Calculated properties

(0 0 1)-oriented Mn₂YSi₂ surface (space group I4/mmm), top layer Y, then Si / DFT (r2SCAN) / WF 3.03 eV
La₄Si₂O₇S₃ (space group I4₁/amd), vacancy on the S sublattice, 4a site at (0, 0.75, 0.12) / r2SCAN with HSE06 band edges (remark: further charges may be stable) / emission linewidth at 300 K for hole capture by the +1 charge state 0.50 eV
Cu2Al2Te3S (space group C2), Si on Al's site / r2SCAN+rVV10 with HSE06 band edges / zero-phonon transition energy for hole capture by the q = 0 defect 1.38 eV / relaxation energy for hole capture in charge state 0 0.35 eV / mean phonon energy ħω for hole capture at q = 0 24 meV / HR factor S, lower limit (h⁺ capture, charge state 0) 14.6 / crossing-point barrier for nonradiative multiphonon hole capture by the center in charge state 0 0.75 eV / photoluminescence peak energy for radiative recombination of a valence-band hole with the defect in charge state 0 1.03 eV
(1 1 0)-oriented Ir₄Si₅ surface (space group P2₁/m), top layer Si, then Si and 3 Si / DFT (r2SCAN) / outward relaxation of surface Si atoms relative to the slab center -0.28 Å
SnCuLa₃Se₇ (space group P6₃) / r2SCAN+rVV10 with HSE06 band edges / p-type Fermi-level pinning energy relative to the valence band maximum 0.04 eV / n-type doping limit below the CBM 0.48 eV
Bi2Ti2O7 (space group C2/m), N on O's site, site 4i at 0.39 0 0.77 / r2SCAN with HSE06 band edges (remark: further charges may be stable) / trap level E_t − E_v (0/3+) 0.66 eV / trap depth E_c − E_t (0/3+) 3.19 eV / acceptor ionization energy (−/0) 0.90 eV / trap depth E_c − E_t (−/0) 2.96 eV
Ge₃As₂Se₆ (space group R3̄m) / hybrid DFT (HSE06) / calculated 1L band gap 0.61 eV
(1 0 1̄)-oriented ErO₂H₂Cl surface (space group P2₁/m), top layer Cl (out of OCl), then Er, O (out of OCl) and H, from the bulk band edges / hybrid DFT (HSE06) (remark: 4f levels left out) / electron affinity (EA) 3.27 eV